First-principles data

Calculations on an In atom (neighbours O at 2.03, 2.13, 2.16, 2.22 and 2.29 Å; nearest metal Zn at 3.07 Å; 2.91 Å from the defect) at interstitial H (charge +1; as a hydroxyl; nearest metals Zn at 2.4 Å, Zn at 2.4 Å, In at 2.6 Å, Zn at 2.7 Å and In at 2.9 Å) in amorphous InGaZnO4 cooled from the melt at 3 K/ps with LAK ΔSCF on r2SCAN geometries (remark: not checked against measurements; a learned potential made the glass; without the cell's charged background, about 0.2 eV higher per unit of positive charge) yield an In 3d binding energy relative to the average for indium in the defect-free film of 0.26 eV.